First-principles data

We ran r2SCAN+rVV10 on the (100) surface of Sr2CoOsO6 in I4/m (8.2 Å film) and found that its net spin moment is 0.6 μ_B/atom. We ran PBE0 on a Ru atom occupying a Ta lattice site (Ru_Ta) in gadolinium tantalate in P2/c (1/4 substitution) and found that its theoretical E_LUMO − E_HOMO is 3.288 eV, its total magnetic moment per cell is 31 μ_B and its maximum local spin moment is 6.853 μ_B. We ran DFT (r2SCAN) on intermetallic BaSrCa2Pt in P4/mmm and found that its density of states within about 0.4 eV of the Fermi energy is 0.767 states/eV per atom. When intermetallic La3Pt2CuIn3 in P-62m is calculated with DFT-PBEsol (remark: without LO-TO splitting), the highest Γ-point phonon frequency is 171 1/cm. When intermetallic Fe3Pt4Ni2 in C2/m is calculated with r2SCAN+rVV10 (remark: doubtful: it includes the strain energy of another functional's geometry), the formation enthalpy is -0.3 eV atom⁻¹. When the (001) surface of AuCu3In in Imma (12.7 Å film) is calculated with hybrid DFT (HSE06) (remark: doubtful: it includes the strain energy of another functional's geometry), the γ_surf is 1.1 J/m². We ran DFT (r2SCAN) on intermetallic IrCoZn6 in Pmm2 and found that its density of states within about 0.4 eV of the Fermi energy is 0.410 states/eV per atom. When intermetallic AgCu2Al4 in R-3m is calculated with PET-OMAD-S (machine-learned potential), the lowest zone-centre optic mode frequency (negative when imaginary) is 53.95 1/cm.